| Compound | Space group | System | experiment | Method | Remark | Formation energy [eV/atom] |
|---|---|---|---|---|---|---|
| ordered In0.5Ga0.5YN2 | P-42m | - | - | PBE+D2 | doubtful: it includes the strain energy of another functional's geometry | -0.81 |
| Hf1 N6 Ti2 Zr3 | P-3m1 | - | - | LAK | doubtful: it includes the strain energy of another functional's geometry | -1.77 |
| Ni1 Sb1 Te4 | P2/m | - | - | GGA-PBEsol | - | -0.11 |
| Ba1 O9 Sr2 Ti3 | P-3m1 | - | - | SevenNet-0 (machine-learned potential) | - | -3.16 |
| Au1 Cl6 Cs2 Sc1 | P-3m1 | - | - | GGA-PBEsol | - | -1.73 |
| ordered Ge0.375Si0.625 | Pm | - | - | GGA-PBE | - | 0.02 |
| Au1 Ba1 La1 Si3 | Amm2 | - | - | PET-MAD-S 1.6 (machine-learned potential) | - | -0.70 |
| Nb1 S3 Sc1 | R-3 | - | - | PET-OMAD-S (machine-learned potential) | - | -1.50 |
| ordered Ga0.2Al0.8P | R3m | - | - | PET-OMat-S (machine-learned potential) | - | -0.59 |
| ordered W0.5Mo0.5O3 | Cmcm | 100% unlike-species pairs, Cmcm ordering | - | GGA-PBEsol | doubtful: it includes the strain energy of another functional's geometry | -2.07 |
| Ge1 Mg3 O6 Zn2 | P1 | - | - | MACE-MPA-0 (machine-learned potential) | - | -2.04 |
| Nb1 O8 Ta2 W1 | P2/m | - | - | PW91 | - | -2.47 |
| Ba2 Ge3 | Imm2 | - | - | MACE-MPA-0 (machine-learned potential) | - | -0.47 |
| Li2Cr3O7 | P21/m | - | - | PBE+U | - | -2.05 |
| Ag1 W4 | I4/mmm | - | - | SevenNet-l3i5 (machine-learned potential) | doubtful: it relaxed to a cell whose proportions differ from the given one's by over 8% | 0.39 |
| ordered GaSe0.5S0.5 | R3m | - | - | DFT-LDA | - | -0.63 |
| As1 Br1 Cu1 Mg1 | P4/mmm | - | - | PBEsol+D3(BJ) | doubtful: it includes the strain energy of another functional's geometry | -0.30 |
| Al1 As3 Ga1 In1 | P3m1 | - | - | PET-MAD-S 1.6+D3(BJ) (machine-learned potential) | - | -0.44 |
| Al6 Nb1 Ti1 | C2/m | - | - | optB88-vdW | - | -0.42 |
| Cl2 Mo1 P2 Re1 | Cm | - | - | DFT-LDA | doubtful: it includes the strain energy of another functional's geometry | -0.27 |
| CrPtAs | P-62m | - | - | AM05 | doubtful: it includes the strain energy of another functional's geometry | -0.08 |
| TiNbRu2 | P4/mmm | - | - | GGA-PBEsol | - | -0.45 |
| WO3 | Pm-3m | - | formation enthalpy -843 kJ/mol (ReO3 type) | TPSS | - | -2.05 |
| TaNbCo6 | P-6m2 | - | - | GGA-PBEsol | - | -0.25 |